{"compound": "Ni10Co7Fe6Si7O40", "space_group": "Cm", "method": "r2SCAN meta-GGA", "largest longitudinal piezoelectric stress coefficient [C/m²]": 0.21, "largest longitudinal piezoelectric strain coefficient [pC/N]": 1.0, "largest piezoelectric shear coefficient [pC/N]": 2.2, "hydrostatic piezoelectric coefficient [pC/N]": 0.4, "largest transverse coefficient e31,f of a clamped film [C/m²]": 0.15}